Computed values

r2SCAN shifted to the HSE06 gap run on RaAu2O4 [I41/a] finished: onset of direct absorption at 1 per μm = 3.08 eV, calculated onset above band gap = 0.05 eV, onset of direct absorption at 10 per μm = 4.01 eV, direct absorption at 589 nm = 0.00 per μm, efficiency of an ideal solar cell 0.5 μm thick by direct absorption = 3.3 %
r2SCAN shifted to the HSE06 gap run on Mg3WO6 [P21/c] finished: onset of direct absorption at 1 per μm = 4.71 eV, calculated onset above band gap = 0.05 eV, onset of direct absorption at 10 per μm = 4.94 eV, direct absorption at 589 nm = 0.00 per μm, efficiency of an ideal solar cell 0.5 μm thick by direct absorption = 0.0 %
r2SCAN+rVV10 shifted to the HSE06 gap run on FrLiI2 [P4/nmm] finished: onset of direct absorption at 1 per μm = 4.82 eV, calculated onset above band gap = 0.41 eV, onset of direct absorption at 10 per μm = 5.54 eV, direct absorption at 589 nm = 0.00 per μm, efficiency of an ideal solar cell 0.5 μm thick by direct absorption = 0.0 %
r2SCAN+rVV10 shifted to the HSE06 gap run on Sr3O2I2 [C2/m] finished: onset of direct absorption at 1 per μm = 4.23 eV, calculated onset above band gap = 0.12 eV, onset of direct absorption at 10 per μm = 5.48 eV, direct absorption at 589 nm = 0.00 per μm, efficiency of an ideal solar cell 0.5 μm thick by direct absorption = 0.0 %
r2SCAN+rVV10 shifted to the HSE06 gap run on Rb2Ag2ZrS4 [C222] finished: onset of direct absorption at 1 per μm = 3.46 eV, calculated onset above band gap = 0.50 eV, onset of direct absorption at 10 per μm = 3.84 eV, direct absorption at 589 nm = 0.00 per μm, efficiency of an ideal solar cell 0.5 μm thick by direct absorption = 1.2 %
r2SCAN shifted to the HSE06 gap run on Fr2Al2As2O7 [Imm2] finished: onset of direct absorption at 1 per μm = 5.02 eV, calculated onset above band gap = 0.26 eV, onset of direct absorption at 10 per μm = 5.51 eV, direct absorption at 589 nm = 0.00 per μm, efficiency of an ideal solar cell 0.5 μm thick by direct absorption = 0.0 %
r2SCAN+rVV10 shifted to the HSE06 gap run on LaYNBr3 [C2/m] finished: onset of direct absorption at 1 per μm = 3.54 eV, calculated onset above band gap = 0.71 eV, onset of direct absorption at 10 per μm = 4.11 eV, direct absorption at 589 nm = 0.00 per μm, efficiency of an ideal solar cell 0.5 μm thick by direct absorption = 0.8 %
r2SCAN+U shifted to the HSE06 gap run on Mn3(AsO4)2 [P21/c] finished: onset of direct absorption at 1 per μm = 4.12 eV, calculated onset above band gap = 0.92 eV, onset of direct absorption at 10 per μm = 5.51 eV, direct absorption at 589 nm = 0.00 per μm, efficiency of an ideal solar cell 0.5 μm thick by direct absorption = 0.2 %
r2SCAN shifted to the HSE06 gap + SOC run on Cs2AuBr [P4/mmm] finished: onset of direct absorption at 1 per μm = 2.89 eV, calculated onset above band gap = 0.26 eV, onset of direct absorption at 10 per μm = 3.23 eV, direct absorption at 589 nm = 0.00 per μm, efficiency of an ideal solar cell 0.5 μm thick by direct absorption = 5.3 %
r2SCAN shifted to the HSE06 gap run on RaSiN2 [Cmce] finished: onset of direct absorption at 1 per μm = 4.42 eV, calculated onset above band gap = 0.61 eV, onset of direct absorption at 10 per μm = 4.71 eV, direct absorption at 589 nm = 0.00 per μm, efficiency of an ideal solar cell 0.5 μm thick by direct absorption = 0.0 %
r2SCAN shifted to the HSE06 gap run on Rb3Cd2PdF9 [P-3m1] finished: onset of direct absorption at 1 per μm = 3.85 eV, calculated onset above band gap = 0.20 eV, onset of direct absorption at 10 per μm = 4.10 eV, direct absorption at 589 nm = 0.00 per μm, efficiency of an ideal solar cell 0.5 μm thick by direct absorption = 0.2 %
r2SCAN+U shifted to the HSE06 gap run on ZnCrF5 [P21/c] finished: onset of direct absorption at 1 per μm = 5.18 eV, calculated onset above band gap = 0.26 eV, onset of direct absorption at 10 per μm = 7.49 eV, direct absorption at 589 nm = 0.00 per μm, efficiency of an ideal solar cell 0.5 μm thick by direct absorption = 0.0 %